Computed values

* celestine (strontium sulfate), (001) facet, O-terminated, with O and Sr beneath: DFT (r2SCAN) surface formation energy 0.44 J/m2
* rhombohedral Sn5 Te6 [No. 166], (01-12) facet, Sn-terminated, with Te, Te, Te, Sn, Sn and Sn beneath: r²SCAN+rVV10 surface formation energy 0.42 J/m2
* cubic Au1 Bi1 Ca1 Sr1 [No. 216], (110) facet, Au1 Bi1 Ca1 Sr1-terminated, with Au1 Bi1 Ca1 Sr1 beneath: r²SCAN+rVV10 surface formation energy 0.68 J/m2
* monoclinic niobium oxide diiodide [No. 5], (401) facet, I-terminated, with I, NbO, I and NbO beneath: r²SCAN+rVV10 surface formation energy 0.34 J/m2
* triclinic Cr1 Mn2 O5 [No. 2], (-322) facet, Cr1 Mn2 O5-terminated, with Cr1 Mn2 O5 beneath: DFT (r2SCAN) surface formation energy 1.74 J/m2
* monoclinic magnesium tungstate [No. 13], (001) facet, O-terminated, with O beneath: DFT (r2SCAN) surface formation energy 0.63 J/m2
* triclinic C2H5CdN3O5S [No. 2], (1-12) facet, O-terminated, with HO beneath: r²SCAN+rVV10 surface formation energy 0.31 J/m2
* monoclinic Ba2 Cu5 S6 Y1 [No. 12], (010) facet, Ba2 Cu5 S6 Y1-terminated, with Ba2 Cu5 S6 Y1 beneath: DFT (r2SCAN) surface formation energy 0.71 J/m2
* monoclinic Cs2 Ge2 Se5 [No. 15], (110) facet, Se-terminated, with Cs beneath: r²SCAN+rVV10 surface formation energy 0.24 J/m2
* tetragonal Ga2 O6 Sr3 [No. 139], (001) facet, O-terminated, with Sr beneath: DFT (r2SCAN) surface formation energy 0.75 J/m2
* orthorhombic Ca4 Mg1 S5 [No. 71], (010) facet, Ca4 Mg1 S5-terminated, with Ca4 Mg1 S5 beneath: DFT (r2SCAN) surface formation energy 0.48 J/m2
* trigonal Mg2 Sb2 Sr1 [No. 164], (10-12) facet, Sb-terminated, with Mg beneath: r²SCAN+rVV10 surface formation energy 0.73 J/m2